Computed values

Task: estimate the DFT (PBEsol) result for AlAsO4 (P3121) (+4.5% biaxial strain in the (0001) plane).
Answer: E_strain 8.502 meV/atom and mean in-plane normal stress in the tension-positive convention 2.310 GPa

Task: estimate the PET-OMat-S (machine-learned potential) result for 10H-zinc sulfide (-1.5% uniaxial deformation along [112̄0]).
Answer: E_strain 1.282 meV/atom and uniaxial stress (+ tensile, − compressive) -1.386 GPa